Simulation summary

Task: estimate the rev-vdW-DF2 result for Rh(C2H4)2Cp adsorbed on Rh(211) (remark: some starts fell apart, so it may be short-lived).
Answer: zero-point energy change on adsorption -0.1 eV, net Bader charge on the adsorbate -0.12 e, work function change on adsorption (one adsorbate per 1.78 nm²) -0.69 eV and highest harmonic wavenumber of the adsorbate 3111 cm-1

Task: estimate the rev-vdW-DF2//r2SCAN+rVV10 result for an inhibitor layer of FC6H4NH2 (bound by FC6H4NH2 → C6H5NF* + ½ H2) on bare Cu(111) (1.48 nm² cell) (remark: r2SCAN+rVV10 missed its lab check on layers' densities and losses; the full layer is unfavourable at 200 °C and 100 Pa).
Answer: reaction energy per added molecule (from 4.7 to 5.4 per nm²) 0.15 eV and reaction energy per added molecule (from 5.4 to 6.1 per nm²) 4.80 eV

Q: What does LAK on r2SCAN geometries give for an In atom (bonded to 4 O; 3.03 Å from the defect) at an O vacancy holding two H (charge +2; as one H on metal and a hydroxyl; the missing O was bonded to 1 In, 1 Ga and 1 Zn; nearest metals Ga at 1.6 Å, Zn at 2.0 Å, Zn at 3.0 Å, In at 3.0 Å and In at 3.6 Å) in low-density amorphous InGaZnO4 (5.24 g/cm³) (remark: such values missed their lab check, which had only other elements; a learned potential made the glass)?
A: The quadrupole coupling C_Q of ¹¹⁵In is 457 MHz.

Task: estimate the PBE0-D3(BJ)/SMD//B3LYP-D4 with no outer waters result for the aqueous conversion of [CaF(OH)(H2O)6] (distorted square antiprismatic, singlet) to [CaF(OH)(H2O)4] (octahedral, singlet) (balanced by liquid water) (remark: not checked against measurements).
Answer: standard Gibbs energy change at 25 °C -10.8 kJ/mol

Q: What does HSE06 on r2SCAN geometries give for an O atom (neighbours Zn at 1.99 Å (which has 4 O), In at 2.16 Å (6 O), In at 2.19 Å (5 O), Ga at 2.21 Å (5 O); 3.92 Å from the defect) at an O vacancy holding one H (charge 0; as H on metal; the missing O was bonded to 3 In and 1 Zn; nearest metals In at 1.8 Å, Zn at 2.1 Å, In at 2.2 Å, In at 2.4 Å and Ga at 3.3 Å) in amorphous indium gallium zinc oxide with an atomic ratio of In:Ga:Zn = 2:1:1 (remark: a learned potential made the glass; it may ionize in a larger cell; this form is never the stable one in HSE06)?
A: The net s spin on the atom (in its PAW sphere) is 0.009 electrons and the net p spin on the atom (in its PAW sphere) is 0.079 electrons.

Task: estimate the scalar-relativistic r2SCAN result for a pair of neutral Fe and Ag atoms in vacuum (energetically lowest electronic state obtained).
Answer: energy of the next electron configuration found above the lowest (1.5 Å apart) 0.27 eV, energy of the next electron configuration found above the lowest (1.6 Å apart) 0.24 eV, energy of the next electron configuration found above the lowest (1.8 Å apart) 0.07 eV, energy of the next electron configuration found above the lowest (2 Å apart) 0.01 eV and energy of the next electron configuration found above the lowest (2.2 Å apart) 0.03 eV

Task: estimate the r2SCAN+rVV10 on rev-vdW-DF2 geometries result for single Rh atom on freestanding 1H-phase NbS2 monolayer with two S vacancies on opposite faces at nearest sites (remark: this method missed its lab check; noisy, as this method makes the sheet falsely magnetic).
Answer: binding energy (at its deepest site, against the free atom, positive if bound) 6.29 eV, energy relative to the free atom (at the transition state for passing through) -4.60 eV, energy relative to an adatom on the pristine sheet (at its deepest site) -2.16 eV and energy relative to an adatom on the pristine sheet (at the transition state for passing through) -0.47 eV

Q: What does CCSD(T)//ωB97X-D3(BJ) give for the process TaH3(g) + e⁻ → TaH2(g) + H⁺(g) + 2e⁻ (remark: not checked against measurements; a ground state's spin is unsure)?
A: The thermochemical threshold energy at 0 K is 16.80 eV.

Task: estimate the PBE0-D3(BJ)//ωB97X-D3(BJ) result for the gas-phase dissociative electron attachment e⁻ + C2F5CH=CH2 → C2F5 + C2H3⁻ (parent molecule: 3,3,4,4,4-pentafluoro-1-butene) (remark: not checked against measurements).
Answer: thermochemical threshold energy at 0 K 3.83 eV

Task: estimate the hybrid DFT (HSE06) result for H_i–V_Sc in cubic scandium oxide [No. 206] (most stable geometry for each charge state) (remark: the pair may not be bound; its two charges lie on unlike sites or axes; not checked against measurements).
Answer: transition level above valence band (-2/-4) 5.20 eV, pressure coefficient of the transition level's height above the valence band (-2/-4) 35 meV/GPa and pressure coefficient of the transition level's depth below the conduction band (-2/-4) -27 meV/GPa

Task: estimate the optB88-vdW//rev-vdW-DF2 result for the reaction MoH2(EtCp)2(g) + 4 H2(g) → Mo(s) + 7 C2H4(g) (remark: this method missed its lab check, putting depositions too far uphill).
Answer: electronic reaction energy 2.27 eV, reaction free energy with each gas at 1 bar (200 °C) 0.30 eV, reaction free energy with each gas at 1 bar (300 °C) -0.20 eV and reaction free energy with each gas at 1 bar (400 °C) -0.67 eV

Q: What does scalar-relativistic r2SCAN give for a pair of neutral Al and I atoms in vacuum (lowest state found, E(AB) − E(A) − E(B)) (remark: not checked against measurements)?
A: The interaction energy (1.2 Å apart) is 57.39 eV, the interaction energy (1.3 Å apart) is 39.76 eV, the interaction energy (1.4 Å apart) is 27.07 eV, the interaction energy (1.5 Å apart) is 17.79 eV, the interaction energy (1.6 Å apart) is 11.03 eV and the interaction energy (1.8 Å apart) is 2.716 eV.

Q: What does PBEsol ΔSCF on r2SCAN+rVV10 geometries give for a surface O atom (bonded to Cl of the adsorbate; accepting an H bond from O; 0.3 Å below the adsorbate-free surface's top heavy atom) beside reacted ClF3 (split into ClFO (with O from the slab, with no bond to the surface) and 2 × F (on Al)) on a-Al2O3 (7.2 OH/nm²) (adsorption density 0.90 nm⁻²) (remark: its lab check passed, but had no case like this; one small patch, and a learned potential made the glass; the surface is metastable, as it has a lower form; other products may be lower; less sure, as electrons probably drifted into a level that the hole pulls down)?
A: The core-level O 1s binding energy (from the vacuum level of the adsorbate-free surface, calibrated to one measured line) is 538.05 eV and the core-level O 1s binding-energy shift (relative to the substrate's own line) is 2.00 eV.

Task: estimate the DFT (r2SCAN) result for F_i–Pt_Si in diamond cubic silicon [No. 227] (in the q = -1 charge state) (remark: such values missed their lab check; one k-point can split like atoms by about 0.3 eV; the frozen core may make Si's shifts 10 to 20% too large).
Answer: initial-state Si 2p binding-energy shift from the perfect crystal (one atom 3.7 Å from the defect's centre, the higher in value of 2 sorts there) -0.41 eV, initial-state Si 2p binding-energy shift from the perfect crystal (one atom 3.8 Å from the defect's centre, the lower in value of 2 sorts there) -0.32 eV, initial-state Si 2p binding-energy shift from the perfect crystal (one atom 3.8 Å from the defect's centre, the higher in value of 2 sorts there) -0.01 eV, initial-state Si 2p binding-energy shift from the perfect crystal (one atom 4.2 Å from the defect's centre) -0.08 eV, initial-state Si 2p binding-energy shift from the perfect crystal (mean over 2 atoms 4.4 Å from the defect's centre) -0.21 eV and initial-state Si 2p binding-energy shift from the perfect crystal (one atom 4.9 Å from the defect's centre, the lower in value of 2 sorts there) -0.56 eV

Q: What does HSE06+D3(BJ)//r2SCAN+rVV10 give for 4-atom Cu nucleus on a substrate-free MoS2 monolayer with one S vacancy for every 16 top S sites (lowest total energy among the structures sampled, no cluster-surface reaction) (remark: the same calculation in r2SCAN+rVV10 missed its lab check)?
A: The binding energy per atom against free atoms (positive if bound) is 2.86 eV.

Task: estimate the hybrid DFT (HSE06) result for Mg_B in cubic boron arsenide (remark: this charge state isn't settled).
Answer: distance from the Mg atom to its nearest neighbour, As (charge +1) 2.33 Å and displacement of the Mg atom from the lattice site (charge +1) 0.10 Å